Computed values

wurtzite GaN alloyed with Sc at 33.3% of the cation sites, +3% biaxially strained (0001) film, disorder represented by a single Ga32Sc16N48 SQS, concerted polarization flip through the flat-layered hexagonal structure; r2SCAN+rVV10; Psp (half the switching charge along c): 99.2 μC cm⁻²; mean displacement of the anion sublattice relative to the cation sublattice: 0.977 angstrom; effective charge of an anion over its travel: -3.17 e